First-principles data

When WCuRu3 (#8) is calculated with r2SCAN meta-GGA, the ΔH_f is 0.14 eV atom⁻¹. When CaFeIrGe2 (#5) is calculated with PET-OMat-S (machine-learned potential), the ΔH_f is -0.49 eV atom⁻¹. When ZrVPd2Si4 (Pmmm) is calculated with WC, the ΔH_f is -0.53 eV atom⁻¹. When LaAuSe2 (#58) is calculated with r2SCAN meta-GGA, the ΔH_f is -1.48 eV atom⁻¹. We ran WC on Cd2Fe3Ge (#166) (remark: doubtful: it includes the strain energy of another functional's geometry) and found that its ΔH_f is 0.11 eV atom⁻¹. When Ru2CuAl (P2/m) is calculated with RPA@r2SCAN, the ΔH_f is -0.05 eV atom⁻¹. When Cu2SiTe3 (#44) is calculated with MS-B86bl, the ΔH_f is -0.05 eV atom⁻¹. When Cs2PdIClBr2 (#6) is calculated with r2SCAN meta-GGA, the ΔH_f is -1.49 eV atom⁻¹. When Mo3Ga2 (#127) is calculated with SOGGA11, the ΔH_f is 0.14 eV atom⁻¹. When ScPd2 (#227) is calculated with r2SCAN meta-GGA (remark: doubtful: two programs disagree under PBEsol), the ΔH_f is -0.70 eV atom⁻¹. When Mg3Al2S6 (#146) is calculated with HSE06 hybrid DFT, the ΔH_f is -1.37 eV atom⁻¹. We ran HSE06 hybrid DFT on AgCdPS4 (#82) and found that its ΔH_f is -0.42 eV atom⁻¹. When Co7Ge (#25) is calculated with MS1 (remark: doubtful: it includes the strain energy of another functional's geometry), the ΔH_f is -0.08 eV atom⁻¹. When OsCl2F6 (#148) is calculated with rev-vdW-DF2, the ΔH_f is -1.37 eV atom⁻¹. We ran r2SCAN+SOC on Sc6Zn4CdSi (#65) (remark: doubtful: it includes the strain energy of another functional's geometry) and found that its ΔH_f is -0.45 eV atom⁻¹. When trinickel tetrasulfide (#166) is calculated with DFT-LDA (remark: doubtful: it includes the strain energy of another functional's geometry), the ΔH_f is -0.52 eV atom⁻¹. Experimentally, Ni3S4 (Fd-3m) has a formation enthalpy of -301.2 kJ/mol (298 K). When U2Cr3Si (#194) is calculated with r2SCAN meta-GGA, the ΔH_f is 0.07 eV atom⁻¹. We ran DFT (PBEsol) on MnTcF6 (Fm-3m) (spins ferromagnetic) and found that its ΔH_f is -2.21 eV atom⁻¹. When In2Zr2Se3S3 (#6) is calculated with r2SCAN+SOC, the ΔH_f is -1.07 eV atom⁻¹. When SnSi2O6 (#21) (67% unlike-species pairs, P2 ordering) is calculated with DFT-LDA (remark: doubtful: it includes the strain energy of another functional's geometry), the ΔH_f is -2.38 eV atom⁻¹. When Rb2InBr4Cl (#107) is calculated with DFT-LDA (remark: doubtful: it includes the strain energy of another functional's geometry), the ΔH_f is -1.59 eV atom⁻¹. We ran rVV10 on C4H6O2Te2 (#2) and found that its ΔH_f is -0.32 eV atom⁻¹. When La3Mg4Y (#123) is calculated with rMS-RPBEl (remark: doubtful: it includes the strain energy of another functional's geometry), the ΔH_f is -0.10 eV atom⁻¹. When Au5Ag (#189) is calculated with TM, the ΔH_f is -0.02 eV atom⁻¹.